Calculated properties

Calculations on HCOOH adsorbed on Si(110), with one H on each top Si atom (coverage 0.80 per nm², reacted: CH3O2 (with H from the surface, on Si)) with ωB97M-V//r2SCAN+rVV10 (remark: not checked against measurements; other products may be lower) yield a reactive adsorption energy from the gas (negative if exothermic) of -1.14 eV. With RPBE-D3//r2SCAN+rVV10, we obtain for 1,3-dimethylimidazol-2-ylidene adsorbed on amorphous SiO2 with 2.1 OSiMe3 and 2.1 OH per nm² (coverage 0.69 per nm², reacted: C5H9N2 (with H from the surface, unbound)) (remark: not checked against measurements; one small patch, and a learned potential made the glass; the surface is metastable, as it has a lower form; other products may be lower) a reactive adsorption energy from the gas (negative if exothermic) of -1.55 eV.